Simulation summary

At the PBEsol level, monoclinic K2AcAlSe4 (P2/m, monoclinic) (remark: without LO-TO splitting) shows a highest phonon wavenumber at q = 0 (without LO–TO splitting) of 253 1/cm.
At the HSE06 level, orthorhombic HfTi2N2 (Immm, orthorhombic) shows a lowest optical phonon frequency at Γ (imaginary shown as negative) of 157.4 1/cm.